[r2SCAN meta-GGA] Ba3Si4 (100) surface (P4_2/mnm), a half-occupied layer of Ba termination above Si (remark: The ionisation energy lies outside the usual range, so it may be wrong): surface energy = 0.75 J/m2
[HSE06 hybrid DFT] Cu3Ag3P2S8 (011) surface (P1), Ag termination above S and CuS, from the bulk band edges: electron affinity = 3.46 eV
[r2SCAN meta-GGA] RhB (0001) surface (P6_3/mmc), a half-occupied layer of Rh termination above B: outer atoms move out from slab middle (Rh) = -0.20 Å
[HSE06 hybrid DFT] TaLi7O6 (R3), Ta antisite on the Li site (TaLi), site 3a at 0 0 0: transition level above valence band (+4/+3) = 3.25 eV, transition level below conduction band (+4/+3) = 2.85 eV, transition level above valence band (+3/+2) = 3.70 eV, transition level below conduction band (+3/+2) = 2.40 eV, transition level above valence band (+2/+1) = 4.17 eV, transition level below conduction band (+2/+1) = 1.93 eV
[r²SCAN with HSE06 band edges] Ir2S3 (Pbcn), V on Ir's site: emission width at 300 K (electron capture at charge 0) = 0.32 eV
[r2SCAN meta-GGA] Sn2Cu2Sm (100) surface (P4/nmm), Sn2Cu2Sm termination above Sn2Cu2Sm: work function = 4.19 eV
[HSE06 hybrid DFT] Hf2ON2 (P1), N self-interstitial (N_i) (remark: further charges may be stable): transition level above valence band (+3/+2) = 0.69 eV, transition level below conduction band (+3/+2) = 2.47 eV, transition level above valence band (+2/+1) = 0.99 eV, transition level below conduction band (+2/+1) = 2.17 eV, transition level above valence band (+1/0) = 1.48 eV, transition level below conduction band (+1/0) = 1.68 eV
[r²SCAN with HSE06 band edges] Cs3Y(PO4)2 (P21), Mg on Y's site, site 2a at 0.34 0.79 0.34 (remark: further charges may be stable): zero phonon line (electron capture at charge 0) = 4.39 eV, relaxation energy (electron capture at charge 0) = 1.52 eV, mean phonon energy (electron capture at charge 0) = 71 meV, classical barrier to nonradiative capture (electron capture at charge 0) = 1.37 eV, emission peak if radiative (electron capture at charge 0) = 2.88 eV, emission width at 300 K (electron capture at charge 0) = 0.82 eV
[r2SCAN meta-GGA] InLaF6 (100) surface (Fm-3m), F termination above LaInF4: filled surface states above valence top = 1.68 eV, tensile surface stress averaged over directions = 0.2 N/m
[r²SCAN+rVV10] wurtzite ZnTe (21-30) surface, ZnTe termination above ZnTe: outer atoms move out from slab middle (Zn) = -0.62 Å, outer atoms move out from slab middle (Te) = 0.16 Å
[r²SCAN+rVV10 with HSE06 band edges] Cd3Se2S (Cc), interstitial S: zero phonon line (electron capture at charge +1) = 1.29 eV, relaxation energy (electron capture at charge +1) = 0.29 eV, mean phonon energy (electron capture at charge +1) = 25 meV, lower bound on the Huang Rhys factor (electron capture at charge +1) = 11.6, classical barrier to nonradiative capture (electron capture at charge +1) = 0.84 eV, emission peak if radiative (electron capture at charge +1) = 1.00 eV
[HSE06 hybrid DFT] 4H-SiC (P63mc), C on Si's site next to interstitial F (remark: the host may rearrange around C_Si–F_i(0); C_Si–F_i can rearrange into a lower defect): metastable transition level above valence band (0/-1) = 1.42 eV, metastable transition level below conduction band (0/-1) = 1.72 eV
[HSE06 hybrid DFT] ordered AgCd0.5Zn1.5GaS4 (010) surface (P1), AgS termination above GaS, from the bulk band edges: electron affinity = 4.09 eV
[r²SCAN+rVV10 with HSE06 band edges] ordered SnTe0.5S1.5 (C2/m), S monovacancy (VS), site 8j at 0.22 0.25 0.67 (remark: further charges may be stable): unpaired electrons (charge +2) = 0.00, unpaired electrons (charge +1) = 1, unpaired electrons (charge 0) = 0.00
[r²SCAN with HSE06 band edges] rhombohedral Ca3SiO5 (R3m), interstitial O (remark: further charges may be stable; The perfect crystal gains by a distortion that a defect or a carrier set off in another calculation, so it is probably unstable at 0 K, and these numbers are for the undistorted form): transition level above valence band (0/-2) = 2.08 eV, transition level below conduction band (0/-2) = 2.74 eV
[DD-RSH-CAM] AlMg2CuSe4 (I-42m), Se monovacancy (VSe): transition level above valence band (+2/0) = 1.73 eV, transition level below conduction band (+2/0) = 1.96 eV, transition level above valence band (0/-1) = 3.38 eV, transition level below conduction band (0/-1) = 0.31 eV
[r²SCAN with HSE06 band edges] beta-Si3N4, C on the N site (CN), site 2c at 1/3 2/3 0.25: transition level above valence band (+1/0) = 0.94 eV, transition level below conduction band (+1/0) = 4.83 eV, transition level above valence band (0/-1) = 2.64 eV, transition level below conduction band (0/-1) = 3.13 eV
[r²SCAN+rVV10 with HSE06 band edges] Al2GaSb3 (Cc), Sb monovacancy (VSb), site 4a at 0.12 0.08 0.37, in the growth that favours it most (remark: further charges may be stable): formation energy with Fermi level at valence band top (charge -3) = 5.24 eV
[r²SCAN+U] Ruddlesden-Popper FeSr2O4: net magnetic moment = 0.57 μB/atom
[PBE0] monoclinic HfO2 (P21/c), interstitial H: transition level above valence band (+1/-1) = 4.44 eV
[r2SCAN meta-GGA] InPd2Y2 (P4/mbm), neutral Y monovacancy (VY), Y-rich: unrelaxed formation energy = 3.55 eV, change of net moment = 0.0 μB
[HSE06 hybrid DFT] VAlO4 (P-1), Mo on the vanadium site (Mo_V), site 2i at 0.48 0.2 0.38 (remark: further charges may be stable): transition level above valence band (+1/0) = 3.69 eV, transition level below conduction band (+1/0) = 1.03 eV
[DD-RSH-CAM] SnAl4O7 (Pmn2_1), O monovacancy (VO), site 4b at 0.15 0.2 0.66 (remark: further charges may be stable): transition level above valence band (+2/0) = 3.64 eV, transition level below conduction band (+2/0) = 2.57 eV
[r2SCAN meta-GGA] Ga2Ru (111) surface (Fddd), Ga termination above Ga and Ru, from the bulk band edges: ionization energy = 4.15 eV